crystal	system	method	remark	result
α-cristobalite SiO2(101) surface with 4.9 single silanol groups per nm²	Si atom (in F2Si; bonded to 2 F, and to O and Si of the surface) of reacted SiF2 (turned into F2HOSi (with OH from the slab, on Si)), coverage 0.61 per nm²	HSE06 ΔSCF on r²SCAN+rVV10 geometries	not checked against measurements; other products may be lower	ΔEB(Si 2p3/2) relative to Si bound to 2 F in SiF2(g) -1.64 eV
clean Ru(0001)	Si atom (in C3H7Cl2Si; bonded to C and 2 Cl, and to Ru of the surface) of reacted Si(nPr)Cl3 (split into C3H7Cl2Si (on Ru) and Cl (on Ru)), coverage 0.99 per nm²	PBEsol ΔSCF on r²SCAN+rVV10 geometries	not checked against measurements; other products may be lower	core-level Si 2p3/2 binding-energy shift (relative to Si bonded to C and 3 Cl in gaseous Si(nPr)Cl3, after adding the adsorbate-free surface's work function) -2.79 eV